Q: What does DD-r²SCAN give for the Ca-vacancy pair ($\mathrm{Ca_{Ga}}$–$\mathrm{Va_{Ga}}$) in monoclinic Ga$_{2}$O$_{3}$ (in its lowest form at each charge) (remark: the supercell may bias an open shell's anisotropy; not checked against measurements)?
A: The dE_f/dε_∥ ((001) biaxial strain, tension positive, charge state -1, E$_{F}$ = E$_{VBM}$) is -319 meV/% and the formation energy change per unit tensile strain under [100] uniaxial stress, q = -1, E$_{F}$ at the valence band maximum is -100 meV/%.

Q: What does DFT (r2SCAN) give for a missing arsenic atom near the interface of In$_{0.5}$Al$_{0.5}$As coherently grown on In$_{0.5}$Ga$_{0.5}$As(001) (3.7 Å into the In0.5Ga0.5As from interface 1, at a site bonded to 2 Ga + 2 In, Fermi level at the VBM of In0.5Ga0.5As, against grey As) (remark: one site in one model; not checked against measurements)?
A: The formation energy for a defect charge of +3 is 3.33 eV, the formation energy for a defect charge of +1 is 2.29 eV, the formation energy for a defect charge of 0 is 2.80 eV and the formation energy for a defect charge of -2 is 4.17 eV.